DFT results

| Compound | Space group | Theory | Result |
|---|---|---|---|
| WHf₆Sb₂ | P-62m, No. 189 | r2SCAN | energy of formation -0.32 eV/atom |
| Eu2Re6S11 | R-3c | r2SCAN | electrons per atom (filled shells, Eu 5d) 1.3; electrons per atom (filled shells, Eu 4f) 6.9; band centre from the valence band top (filled shells, Eu 4f) -0.09 eV; electrons per atom (filled shells, Re 5d) 5.5; band centre from the valence band top (filled shells, Re 5d) -4.42 eV; electrons per atom (filled shells, S 3p) 4.5 |
| Rb2KGaBi2 | Ibam | r2SCAN+rVV10 | distance to the next valence band 0.00 eV |
| Cu₂PtIr | R-3m, No. 166 | r2SCAN | field gradient Vzz (Cu) -2.06 ×10²¹ V/m²; field gradient's asymmetry (Cu) 0.00; quadrupole coupling size (Cu) 11.0 MHz; highest NQR line (Cu) 5.49 MHz |
| IrMn₂Ti₃ | P4/mmm, No. 123 | r2SCAN | resistivity times mean free path along worst axis 23.2 ×10⁻¹⁶ Ω m²; spin polarisation of current -22 % |
| OsSe₂Cl₁₂ | Fdd2, No. 43 | r2SCAN+rVV10 | mean Bader basin volume (Os) 13.6 Å³; mean Bader basin volume (Se) 14.5 Å³; mean Bader basin volume (Cl) 27.8 Å³ |
| Zn₃Rh₂Y | Cmcm, No. 63 | r2SCAN | interband ε2 (3 eV) 9.8; interband ε2 (5 eV) 7.0 |
| AgBiSnS3 | P21/m | HSE06 | theoretical band gap 1.52 eV |
| V₁₁Ge₈ | Pnma, No. 62 | r2SCAN | net moment 0.00 μB/atom |
| AgCuPt₂ | R-3m, No. 166 | r2SCAN | mean Bader basin volume (Pt) 16.9 Å³; mean Bader basin volume (Cu) 10.8 Å³; mean Bader basin volume (Ag) 14.7 Å³ |
| K5NaI6 | C2/m | r2SCAN+SOC | valence spin splitting 0.00 meV; valence spin splitting coefficient α 0.00 eV Å; conduction spin splitting 0.00 meV; conduction spin splitting coefficient α 0.00 eV Å |
| Ir₂NbScSb₂ | Pmn2₁, No. 31 | r2SCAN shifted to the HSE06 gap | theoretical onset above band gap 1.01 eV; onset of direct absorption at 10 per μm 2.36 eV; direct absorption at 589 nm 1.6 per μm; efficiency of an ideal solar cell 0.5 μm thick by direct absorption 10.2 % |
| CuRhCoV | F-43m, No. 216 | r2SCAN | energy of formation -0.13 eV/atom |
| IrInCl₆ | C2, No. 5 | r2SCAN+rVV10 | electrons per atom (filled shells, In 5s) 0.9; band centre from the valence band top (filled shells, In 5s) -6.99 eV; electrons per atom (filled shells, In 5p) 1.4; electrons per atom (filled shells, Ir 5d) 7.4; band centre from the valence band top (filled shells, Ir 5d) -2.27 eV; electrons per atom (filled shells, Cl 3p) 5.3 |
| Pd₅Sr₂Sb₃ | Ibam, No. 72 | r2SCAN | field gradient Vzz (Sr) -2.31 ×10²¹ V/m²; field gradient's asymmetry (Sr) 0.25; quadrupole coupling size (Sr) 17.0 MHz; highest NQR line (Sr) 2.83 MHz |
| Sr2LaCu3O7 | Pmmm | r2SCAN | states at the Fermi level 0.19 per eV per atom |
| Ag₆ScY₅ | Cmmm, No. 65 | r2SCAN | plasma frequency 4.47 eV; rms Fermi velocity 5.50 ×10⁵ m/s; resistivity times mean free path 14.2 ×10⁻¹⁶ Ω m²; lowest plasma frequency 4.42 eV; highest plasma frequency 4.55 eV; resistivity times mean free path along best axis 13.7 ×10⁻¹⁶ Ω m² |
| NaK₂AsI₆ | R3, No. 146 | r2SCAN+rVV10 | electrons per atom (filled shells, K 3p) 6.0; band centre from the valence band top (filled shells, K 3p) -12.86 eV; electrons per atom (filled shells, As 4s) 2.0; band centre from the valence band top (filled shells, As 4s) -9.83 eV; electrons per atom (filled shells, As 4p) 2.6; electrons per atom (filled shells, I 5p) 5.4 |
| La₄KTe₅ | Immm, No. 71 | r2SCAN+rVV10 | resistivity times mean free path along worst axis 61.7 ×10⁻¹⁶ Ω m² |
| AlPtFeMn | F-43m, No. 216 | r2SCAN | states at the Fermi level per eV per atom of its element (Mn 3d) 0.30; states at the Fermi level per eV per atom of its element (Fe 3d) 0.61; states at the Fermi level per eV per atom of its element (Pt 5d) 0.15; states at the Fermi level per eV per atom of its element (Al 3p) 0.23 |
| Cu₃B₂P₃O₁₅H₃ | Cc, No. 9 | r2SCAN | energy above hull 10 meV/atom; cohesive energy 5.06 eV/atom; density 3.64 g/cm³ |
| Mg₈La₅Si₈ | C2/m, No. 12 | r2SCAN | mean Bader basin volume (La) 24.1 Å³; mean Bader basin volume (Mg) 7.3 Å³; mean Bader basin volume (Si) 40.1 Å³ |
| Hf2GaAl | P21/m | r2SCAN | resistivity times mean free path along worst axis 20.9 ×10⁻¹⁶ Ω m² |
| C₂₁H₂₁NO | P1, No. 1 | HSE06 | theoretical band gap 3.52 eV |